{"compound": "tetragonal SnSiO4 (100)", "space_group": "P-42_1m, tetragonal", "system": "6.8 Å film", "method": "PBE", "ionisation energy [eV]": 7.68}
{"compound": "Pt2GeSi", "space_group": "Pmn21", "system": "(100) surface, 5.4 Å film", "method": "r2SCAN", "⟨dNN⟩ [Å]": 2.408, "slab thickness between the outermost nuclei [Å]": 3.793, "min. internuclear distance [Å]": 2.368}
{"compound": "rhombohedral SbAs3", "space_group": "R3m, rhombohedral", "method": "HSE06", "theoretical bandgap [eV]": 0.00}
{"compound": "Hf2O2STe", "space_group": "P21", "method": "r2SCAN", "theoretical bandgap [eV]": 2.18}
{"compound": "monoclinic HfTa2MoW2C6", "space_group": "Pm, monoclinic", "method": "PET-OMat-S (machine-learned potential)", "volume per atom [A^3/atom]": 11.0}
{"compound": "trigonal Ge5Si2C", "space_group": "P3m1, trigonal", "system": "neutral carbon antisite on the silicon site (site 1 of 2), 32-atom cell, from the pure elements", "method": "PBE", "remark": "doubtful: it includes the strain energy of another functional's geometry", "E_form [eV]": 1.24}
{"compound": "monoclinic Ti3F6Br2Cl4", "space_group": "C2/m, monoclinic", "method": "PET-MAD-S 1.6+D3(BJ) (machine-learned potential)", "remark": "doubtful: the cell and its end members may not have kept one structure", "excess enthalpy over a mechanical mixture of Cmmm TiF2Cl2 and Cmmm TiF2Br2 [meV/atom]": -1.659}
{"compound": "A-type gadolinium(III) oxide (0001)", "system": "11.7 Å film", "method": "PBEsol", "electron affinity [eV]": 2.86, "experimental value": "Gd2O3 (Ia-3): electron affinity 2.5 eV"}
{"compound": "Sc2PCl3", "space_group": "P4/mmm", "system": "S substituting for Cl (4-fold site), 8.33% S", "method": "PBEsol", "length of lattice vector a [Å]": 5.168, "unit-cell parameter c [Å]": 4.934, "avg. dopant–NN distance (4 neighbors) [Å]": 2.500, "volume change per atom [%]": 0.089}
{"compound": "CsCuCl2Br", "space_group": "Cmcm", "system": "(100) surface, 10.8 Å film", "method": "PBE", "net magnetization [μB per atom]": 0.13}
{"compound": "monoclinic SnSi4C5", "space_group": "Cm, monoclinic", "method": "LDA", "volume per atom [A^3/atom]": 11.2}
{"compound": "orthorhombic PdNi6AgIn4", "space_group": "Pmm2, orthorhombic", "method": "r2SCAN", "density of electronic states g(E) within roughly 0.4 eV on either side of the Fermi level [states/eV per atom]": 0.664}